{"compound": "LaThPt4Si4", "space_group": "C2/m", "system": "neutral Si vacancy (site 2 of 2), 30-atom cell, from the pure elements", "method": "PBEsol", "energy of formation [eV]": 2.4}
{"compound": "Ba6Au2Al", "space_group": "Fmmm, No. 69", "system": "neutral interstitial Au, 27-atom cell, from the pure elements", "method": "PET-MAD-S 1.6 (machine-learned potential)", "energy of formation [eV]": -1.0}
{"compound": "Pt4S2Se3Te3", "space_group": "P1, No. 1", "system": "neutral interstitial S, 24-atom cell, from the pure elements", "method": "r2SCAN", "remark": "doubtful: it includes the strain energy of another functional's geometry", "energy of formation [eV]": 1.5}
{"compound": "PtSeTe", "space_group": "P3m1, No. 156", "system": "neutral interstitial Pt, 45-atom cell, from the pure elements", "method": "r2SCAN+D3(BJ)", "energy of formation [eV]": 1.2}
{"compound": "Ti5Zn2Ga5", "space_group": "C2/m", "system": "neutral Ti vacancy (next to 6 Ga, 2 Ti and 4 Zn), 36-atom cell, from the pure elements", "method": "MACE-MPA-0 (machine-learned potential)", "energy of formation [eV]": 1.6}
{"compound": "Hg3ZnSe2Te2", "space_group": "R3m", "system": "neutral Zn vacancy, 32-atom cell, from the pure elements", "method": "SevenNet-0+D3(BJ) (machine-learned potential)", "energy of formation [eV]": 1.1}
{"compound": "Cu4MnSi2S7", "space_group": "P1, No. 1", "system": "neutral S-site vacancy (site 2 of 4), 28-atom cell, from the pure elements", "method": "PET-OMat-S (machine-learned potential)", "energy of formation [eV]": 2.6}
{"compound": "Ba2CuGa3Al4", "space_group": "P-4m2, No. 115", "system": "neutral Ga-site vacancy (5-fold site), 30-atom cell, from the pure elements", "method": "r2SCAN+rVV10", "energy of formation [eV]": 1.8}
{"compound": "Sc2FeSiSn", "space_group": "C2/m, No. 12", "system": "neutral interstitial Si, 30-atom cell, from the pure elements", "method": "HSE06", "remark": "doubtful: it includes the strain energy of another functional's geometry", "energy of formation [eV]": 1.7}
{"compound": "PdAu", "space_group": "C2/m, No. 12", "system": "neutral Pd-site vacancy, 36-atom cell, Pd-rich", "method": "HSE06", "remark": "doubtful: it includes the strain energy of another functional's geometry", "energy of formation [eV]": 1.1}
{"compound": "Ti3Nb2Ru6Al", "space_group": "Pmm2, No. 25", "system": "neutral Nb-site vacancy (site 1 of 2), 24-atom cell, from the pure elements", "method": "r2SCAN", "energy of formation [eV]": 2.7}
{"compound": "Sn3GeSi2", "space_group": "Cm", "system": "neutral Sn vacancy (site 3 of 6), 36-atom cell, from the pure elements", "method": "optB88-vdW", "remark": "doubtful: it includes the strain energy of another functional's geometry", "energy of formation [eV]": 1.2}
{"compound": "Ga6AlN3P4", "space_group": "R3m, No. 160", "system": "neutral N-site vacancy (site 2 of 3), 56-atom cell, from the pure elements", "method": "SCAN+rVV10", "remark": "doubtful: it includes the strain energy of another functional's geometry", "energy of formation [eV]": 2.9}
{"compound": "InAl3AsSb3", "space_group": "Pm, No. 6", "system": "neutral Sb-site vacancy (next to 2 Al and 2 In), 32-atom cell, from the pure elements", "method": "LDA", "remark": "doubtful: it includes the strain energy of another functional's geometry", "energy of formation [eV]": 2.5}
{"compound": "Sc2ZrGaN", "space_group": "P4/mmm, No. 123", "system": "neutral Sc-site vacancy, 30-atom cell, from the pure elements", "method": "PET-OMAD-S (machine-learned potential)", "energy of formation [eV]": 2.1}
{"compound": "HfRh2Zn", "space_group": "P4/mmm, No. 123", "system": "neutral C in an interstitial position, 32-atom cell, from the pure elements", "method": "PET-OMAD-S (machine-learned potential)", "energy of formation [eV]": 2.8}